Computed values

## Zn/AlSb(110) metal-semiconductor junction
DFT (r2SCAN) results
energy per unit interface area: 0.720 J m-2

## Be/ZnTe(110) metal-semiconductor junction
DFT (r2SCAN) results
energy per unit interface area: 1.81 J m-2

## Ir2Si/Si(111) metal-semiconductor junction
DFT (r2SCAN) results
energy per unit interface area: 0.0502 J m-2

## Ag/InAlP2(110) metal-semiconductor junction
DFT (r2SCAN) results
energy per unit interface area: 0.806 J m-2

## Ru/InAs(001) metal-semiconductor junction
DFT (r2SCAN) results
energy per unit interface area: 1.24 J m-2

## Hf on AlGaAs2(001)
DFT (r2SCAN) results
energy per unit interface area: -0.475 J m-2

## BaGe6/Si(110) metal-semiconductor junction
DFT (r2SCAN) results
energy per unit interface area: 0.407 J m-2

## Nb/Si(111) metal-semiconductor junction
DFT (r2SCAN) results
energy per unit interface area: -0.259 J m-2

## V/AlAs(110) metal-semiconductor junction
DFT (r2SCAN) results
energy per unit interface area: 0.620 J m-2

## HfB2/InAlAs2(001) metal-semiconductor junction
DFT (r2SCAN) results
energy per unit interface area: 2.05 J m-2

## Bi/AlSb(001) metal-semiconductor junction
DFT (r2SCAN) results
energy per unit interface area: 0.538 J m-2

## Be/Ga2AsP(110) metal-semiconductor junction
DFT (r2SCAN) results
energy per unit interface area: 1.72 J m-2

## LaSi/InGaAs2(110) metal-semiconductor junction
DFT (r2SCAN) results
energy per unit interface area: -0.542 J m-2

## Ag/InGaAs2(110) metal-semiconductor junction
DFT (r2SCAN) results
energy per unit interface area: 0.744 J m-2

## TaSi2 on InGaAs2(110)
DFT (r2SCAN) results
energy per unit interface area: 1.65 J m-2

## Cu/BAs(110) metal-semiconductor junction
DFT (r2SCAN) results
energy per unit interface area: 1.46 J m-2

## Ti/BeTe(001) metal-semiconductor junction
DFT (r2SCAN) results
energy per unit interface area: 0.0443 J m-2

## W/CdTe(001) metal-semiconductor junction
DFT (r2SCAN) results
energy per unit interface area: 2.09 J m-2

## Cu on CdTe(001)
DFT (r2SCAN) results
energy per unit interface area: 1.07 J m-2

## Ga on GaAs(001)
DFT (r2SCAN) results
energy per unit interface area: 0.786 J m-2

## NiSi/InGaAs2(001) metal-semiconductor junction
DFT (r2SCAN) results
energy per unit interface area: 1.23 J m-2

## Ta on Si(110)
DFT (r2SCAN) results
energy per unit interface area: 0.276 J m-2

## La/InP(110) metal-semiconductor junction
DFT (r2SCAN) results
energy per unit interface area: -3.66 J m-2

## Ag on AlGaSb2(001)
DFT (r2SCAN) results
energy per unit interface area: 0.679 J m-2